## CoTi2 (I4/mcm, #140)
HSEsol results
density of electronic states g(E) within roughly 0.4 eV on either side of the Fermi level: 0.704 states/eV per atom

## L12 HfPt3 (Pm-3m), -0.75% biaxial strain in the (001) plane
r2SCAN+D3(BJ)-ATM+SOC results
density of electronic states g(E) within roughly 0.2 eV on either side of the Fermi level: 0.052 states/eV per atom
strain energy Es: 2.267 meV atom⁻¹
average in-plane stress (tensile positive): -3.083 GPa

## IrS2 (P4_2/mnm, #136)
PBEsol results
density of electronic states g(E) within roughly 0.2 eV on either side of the Fermi level: 0.918 states/eV per atom

## ordered Sn0.875Ge0.125 (I-42m, #121)
GFN1-xTB (tight binding) results
remark: doubtful; without LO-TO splitting
ω_max(Γ): 262 cm⁻¹

## RbK5OTe2 (I4mm, #107)
PBEsol results
harmonic average of the effective mass of holes over crystal directions: 0.651 m0
shear modulus (VRH average): 8.95 GPa
Hill Young's modulus EH: 22.10 GPa
maximum zone-centre phonon frequency ω_max of the modelled cell: 326.4 cm⁻¹
mixing energy relative to Rb6OTe2 and K6OTe2 in the Fm-3m structure: 1.957 meV atom⁻¹
νH: 0.234

## RbCsS (R-3m, #166)
RS-DDH results
calculated minimum vertical band gap: 4.084 eV

## Fe5Ni (P4/mmm)
r²SCAN results
remark: not the ground state; without LO-TO splitting
ω_max(Γ): 291 cm⁻¹

## Rb2PdOSe (Imm2)
PBEsol results
remark: without LO-TO splitting
ω_max(Γ): 415 cm⁻¹

## MnCaF6 (R-3, #148), +1.5% (0001) biaxial strain, out-of-plane dimension fixed
HSE06 results
lowest zone-center optical phonon frequency (negative if imaginary): 43.02 cm⁻¹

## SrOCl (C2/m, #12)
r2SCAN+D3(BJ) results
remark: doubtful: it relaxed to a cell whose proportions differ from the given one's by over 8%
formation energy per atom: -2.5 eV atom⁻¹

## CsLi2BiBr6 (R-3), -0.5% biaxial strain in the (10-10) plane
PBEsol results
mean atomic volume: 36 Å^3/atom

## VMgN2 (R-3m, #166)
PET-OMAD-S (machine-learned potential) results
shear modulus (VRH average): 162.2 GPa
Hill Young's modulus EH: 395.6 GPa
stiffness matrix element C11: 470.2 GPa
stiffness matrix element C12: 101.3 GPa
stiffness matrix element C13: 127.1 GPa
stiffness matrix element C33: 463.4 GPa